Calculated properties

Crystal; Symmetry; Case; Theory; Energy of a vacancy of Pd with the RPA's correction [eV]
TaPd3; P63/mmc; point defect v(Pd)^0; r2SCAN with the RPA's correction; 2.60
HfPd2Zn; I4/mmm; point defect v(Pd)^0; r2SCAN with the RPA's correction; 2.43
TaNiPd2; I4/mmm; point defect v(Pd)^0; r2SCAN with the RPA's correction; 2.63
CsCl-type LiPd; Pm-3m; neutral Pd vacancy; r2SCAN with the RPA's correction; 1.09